Calculated properties

According to ωB97M-V//ωB97X-D3(BJ), gaseous RuCp(SiH3)(CO) (name: carbonyl(cyclopentadienyl)(silyl)ruthenium) has a Ru 4d share of the orbital emptied by vertical ionization of 50 %, a C 2p share of the orbital emptied by vertical ionization of 26 %, a O 2p share of the orbital emptied by vertical ionization of 10 %, a Si 3p share of the orbital emptied by vertical ionization of 8 % and a root-mean-square radius of the orbital emptied by vertical ionization of 1.8 Å.
According to HSE06 on r²SCAN geometries, a Ga atom (bonded to 4 O; 3.39 Å from the defect) at an O vacancy holding one H (charge -1; as H on metal; the missing O was bonded to 1 In, 1 Ga and 2 Zn; nearest metals Ga at 1.2 Å, Ga at 1.7 Å, Ga at 2.8 Å, Zn at 3.0 Å and In at 3.3 Å) in InGaZnO$_4$ quenched into the amorphous state at 3 K ps⁻¹ (remark: such values missed their lab check; a learned potential made the glass; it may ionize in a larger cell; metals trap two of the electrons, and in HSE06 such forms are almost never as stable as charge +1) has a quadrupole coupling C_Q of ⁷¹Ga of -11.2 MHz.